According to DFT-r2SCAN, an O atom (bonded to 1 In, 1 Ga and 1 Zn; 2.86 Å from the defect) at interstitial H (charge -1; as a hydroxyl; nearest metals Ga at 2.4 Å, Ga at 2.5 Å, Zn at 2.5 Å, Ga at 2.8 Å and In at 2.8 Å) in amorphous InGaZnO4 generated with a cooling rate of 3 K/ps (remark: not checked against measurements; a learned potential made the glass; the structure isn't a minimum in HSE06; metals trap two of the electrons, and in HSE06 such forms are almost never as stable as charge +1; includes a lasting rearrangement of the glass; without the cell's charged background, about 0.2 eV higher per unit of positive charge; with the core hole its sign may differ) has an initial-state ΔBE(O 1s) vs. the O mean in the defect-free film of -0.21 eV and a change in the atom's initial-state O 1s binding energy on introducing the defect of -0.35 eV.